Computed values

HSE06+D3 predicts that a 2D slab of BrHHfS [R3m, rhombohedral] (1 ML) has a cleavage energy E_cl of 0.33 J/m².

rVV10 gives a 2D slab of Se6Sn2Te [C2/m, monoclinic] (thickness of 2 layers) a cleavage energy E_cl of 0.39 J/m².

rVV10 gives a 2D slab of S4SnW [Cm, monoclinic] (thickness of 3 layers) a cleavage energy E_cl of 0.42 J/m².

rev-vdW-DF2 gives a sheet of MgSnSi2O6 [R3] (3 layers) a cleavage energy E_cl of 0.25 J/m².

r2SCAN+D3(BJ) gives a 2D slab of F2OV [Imm2, orthorhombic] (1 ML) a cleavage energy E_cl of 0.29 J/m².

PET-OMat-S+D3(BJ) (machine-learned potential) gives a 2D slab of Hf2S10SnZr2 [C2/m, monoclinic] (thickness of 2 layers) a cleavage energy E_cl of 0.41 J/m².

r2SCAN+D3(BJ) gives a 2D slab of Se6TaTiZr [R3, rhombohedral] (1 ML) a cleavage energy E_cl of 0.42 J/m².

HSE06+D3 gives a 2D slab of ClI2Sc [C2/m, monoclinic] (thickness of 2 layers) a cleavage energy E_cl of 0.11 J/m².

HSE06+D3 predicts that a sheet of HfNAt [Pmmn] (1 layer) has a cleavage energy E_cl of 0.19 J/m².

rVV10 gives a 2D slab of GaSe2 [P-1, triclinic] (thickness of 4 layers) a cleavage energy E_cl of 0.40 J/m².

rVV10 gives a sheet of C3NH5Br [P-1] (1 layer) a cleavage energy E_cl of 0.33 J/m².

HSE06+D3(BJ) gives a 2D slab of S5Ti [Cmcm, orthorhombic] (thickness of 3 layers) a cleavage energy E_cl of 0.54 J/m².